Computed values

Formula & Space group & Functional & VB1–VB2 splitting in the spin channel of the VBM [eV] \\
\hline
Cu2UO2(AsO4)2 & C2/m & r2SCAN & 0.00 \\